Calculated properties

Q: What does r2SCAN with HSE06 band edges give for Br incorporated on the F sublattice (Br_F) in rutile MgF2 (P42/mnm) (remark: an unsure finite-size correction; the host's gap may be too narrow)?
A: The charge-state transition level (1+/2+) referenced to the VBM is 1.70 eV and the charge-state transition level (1+/2+) under the CBM is 7.76 eV.

Q: What does RPBE//rev-vdW-DF2 give for the reaction Ti(N(CH3)2)3(Cp)* → Ti(N(CH3)2)3* + (Cp)* on Si-terminated C49-TiSi2(021) (axes a < c < b) (remark: only an estimate, as no saddle converged)?
A: The TS energy vs. gas-phase reactant is 1.72 eV.

Task: estimate the DLPNO-CCSD(T)/CBS//B3LYP-D4 plus ωB97M-V/SMD solvation result for SiH3–GeH3 + H3O⁺(aq) (Si–Ge acid hydrolysis, SiGe cluster model) (reactants plus 3 explicit H2O, etchant conc. 1 M, direct non-adduct route) (remark: this method missed its lab check; probably too high, as the hydronium must stay beside the bond; ωB97M-V's barriers for Ge and SiGe are far above those from measured etch rates).
Answer: Gibbs free energy of activation ΔG‡ at 25 °C for the greatest climb from the reactants or any previously reached minimum 171.4 kJ mol⁻¹ and log10 of the per-bond transition state theory rate in s⁻¹ at 25 °C in 1 M etchant -17.2

Task: estimate the CCSD(T)//ωB97X-D3(BJ) result for the gas-phase dissociative electron attachment e⁻ + PMe2(OtBu) → PMe2 + OtBu⁻ (remark: not checked against measurements).
Answer: thermodynamic energy threshold E_thr at 0 K 1.85 eV